Calculated properties

| Compound | Symmetry | System | Method | Remark | Calculated electronic band gap [eV] |
|---|---|---|---|---|---|
| orthorhombic H5NBr2 | #44 | under an applied pressure of 6 GPa | DD-r2SCANH | doubtful: the step to a band edge, which was taken from another method's bands, may not hold here | 7.5 |
| orthorhombic HfRu2In | #71 | - | PBEsol+DMFT | - | 0.0 |
| trigonal KNaTeCl6 | #149 | - | DD-r2SCANH | - | 5.3 |
| rhombohedral Ag2PtF6 | #148 | - | LDA | doubtful: it relaxed to a cell whose proportions differ from the given one's by over 8% | 1.9 |
| trigonal Ta2W3Ti4 | #164 | - | AM05 | - | 0.0 |
| monoclinic NaAgTl2S2Se2 | #5 | - | LDA | doubtful: the gap is so narrow that the bands may be crossed or inverted | 0.1 |
| cubic Cs2KLaCl6 | #225 | - | RS-DDH | - | 8.2 |
| tetragonal Y3AuCu2 | #123 | - | HSE06 | - | 0.0 |